We ran DFT-r2SCAN on La8RuAg2 (C2/m) and found that its unscreened plasma energy of the conduction electrons is 2.42 eV, its smallest principal value of unscreened ħω_p is 2.03 eV, its ħω of the lowest plasmon is 10.48 eV, its LSPR quality factor −ε′/ε″ (λ = 633 nm) is 0.42, its solar absorptance αs (opaque) is 35 % and its visible light transmittance of a 10 nm film is 25 %.

We ran DFT-r2SCAN on Rh5Pt7 (P-1) and found that its mean Bader basin volume V_Bader of Rh is 13.5 Å^3 and its mean Bader basin volume V_Bader of Pt is 15.6 Å^3.

We ran DFT-r2SCAN on ScHfFeCo (F-43m) and found that its elastic shear modulus is 76.3 GPa, its Young modulus is 190 GPa, its ν is 0.24, its volumetric mass density is 9.12 g/cc, its bulk modulus is 124 GPa and its Ranganathan–Ostoja-Starzewski anisotropy index is 0.18.

We ran DFT-HSE06 on Ag2HgSnSeS3 (Cm) and found that its calculated direct band gap is 0.81 eV, its calculated energy gap including spin-orbit interaction is 0.80 eV and its calculated spin-orbit-corrected direct band-gap energy is 0.80 eV.